DFT results

We ran r²SCAN on CaFeZnP (P4/nmm) and found that its Fe 3d orbital occupancy per atom is 6.9, its E_F-referenced center of mass of the occupied Fe 3d partial DOS is -2.84 eV, its Zn 3d orbital occupancy per atom is 10, its E_F-referenced center of mass of the occupied Zn 3d partial DOS is -7.45 eV, its P 3p orbital occupancy per atom is 4.3 and its E_F-referenced center of mass of the occupied P 3p partial DOS is -4.20 eV.
We ran r²SCAN on Ge4 Ir3 La2 Ti1 (P-4m2, #115) and found that its Ir 5d orbital occupancy per atom is 8.1, its E_F-referenced center of mass of the occupied Ir 5d partial DOS is -2.83 eV, its Ge 4s orbital occupancy per atom is 1.4, its E_F-referenced center of mass of the occupied Ge 4s partial DOS is -9.13 eV, its Ge 4p orbital occupancy per atom is 2.9 and its E_F-referenced center of mass of the occupied Ge 4p partial DOS is -3.46 eV.
When Bi1 Mg1 O5 P1 (P21/c, #14) is calculated with r²SCAN, the Bi 6s orbital occupancy per atom is 1.8, the occupied Bi 6s band center relative to the valence band maximum is -7.72 eV, the Bi 6p orbital occupancy per atom is 1.3, the occupied Bi 6p band center relative to the valence band maximum is -3.24 eV, the P 3p orbital occupancy per atom is 1.0 and the occupied P 3p band center relative to the valence band maximum is -5.12 eV.
We ran r²SCAN on Cu1 Ni1 Pd1 Sn1 (I-4m2, #119) and found that its Ni 3d orbital occupancy per atom is 9.0, its E_F-referenced center of mass of the occupied Ni 3d partial DOS is -1.69 eV, its Pd 4d orbital occupancy per atom is 9.4, its E_F-referenced center of mass of the occupied Pd 4d partial DOS is -3.81 eV, its Cu 3d orbital occupancy per atom is 9.8 and its E_F-referenced center of mass of the occupied Cu 3d partial DOS is -3.07 eV.
We ran r2SCAN+rVV10 on Cu2 La1 O4 Sb2 Te2 (I4/mmm, #139) and found that its La 5d orbital occupancy per atom is 1.1, its E_F-referenced center of mass of the occupied La 5d partial DOS is -5.18 eV, its La 4f orbital occupancy per atom is 0.2, its E_F-referenced center of mass of the occupied La 4f partial DOS is -3.93 eV, its Cu 3d orbital occupancy per atom is 9.8 and its E_F-referenced center of mass of the occupied Cu 3d partial DOS is -2.83 eV.
When Cr1 F6 In1 (C2/m, #12) is calculated with r2SCAN+U+rVV10, the In 5s orbital occupancy per atom is 0.4, the occupied In 5s band center relative to the valence band maximum is -6.28 eV, the In 5p orbital occupancy per atom is 0.5, the occupied In 5p band center relative to the valence band maximum is -4.66 eV, the Cr 3d orbital occupancy per atom is 3.8 and the occupied Cr 3d band center relative to the valence band maximum is -1.99 eV.
When Br4 I1 Mn1 (C2/c, #15) is calculated with r2SCAN+U+rVV10, the Mn 3d orbital occupancy per atom is 5.2, the E_F-referenced center of mass of the occupied Mn 3d partial DOS is -3.68 eV, the I 5p orbital occupancy per atom is 4.6, the E_F-referenced center of mass of the occupied I 5p partial DOS is -2.24 eV, the Br 4p orbital occupancy per atom is 5.4 and the E_F-referenced center of mass of the occupied Br 4p partial DOS is -2.24 eV.
We ran r²SCAN on B2 Ru5 Sc1 Zr2 (P4/mbm, #127) and found that its B 2p orbital occupancy per atom is 2.4 and its E_F-referenced center of mass of the occupied B 2p partial DOS is -3.91 eV.
We ran r²SCAN on Mn17S18 (R-3m) and found that its Mn 3d orbital occupancy per atom is 5.3, its E_F-referenced center of mass of the occupied Mn 3d partial DOS is -2.75 eV, its S 3p orbital occupancy per atom is 5.0 and its E_F-referenced center of mass of the occupied S 3p partial DOS is -3.45 eV.
When Fe1 Zn1 Zr6 (I4/mmm, #139) is calculated with r²SCAN, the Zr 4d orbital occupancy per atom is 3.2, the E_F-referenced center of mass of the occupied Zr 4d partial DOS is -1.46 eV, the Fe 3d orbital occupancy per atom is 6.8, the E_F-referenced center of mass of the occupied Fe 3d partial DOS is -1.71 eV, the Zn 3d orbital occupancy per atom is 9.9 and the E_F-referenced center of mass of the occupied Zn 3d partial DOS is -7.40 eV.
We ran r²SCAN on Ca1 Hf2 O8 W1 (Cmmm, #65) and found that its Hf 5d orbital occupancy per atom is 1.6, its occupied Hf 5d band center relative to the valence band maximum is -3.24 eV, its W 5d orbital occupancy per atom is 3.0, its occupied W 5d band center relative to the valence band maximum is -4.52 eV, its O 2p orbital occupancy per atom is 5.0 and its occupied O 2p band center relative to the valence band maximum is -2.41 eV.
We ran r2SCAN+U+rVV10 on I12 K4 O1 Ti4 (Cm, #8) and found that its I 5p orbital occupancy per atom is 5.5 and its occupied I 5p band center relative to the valence band maximum is -2.33 eV.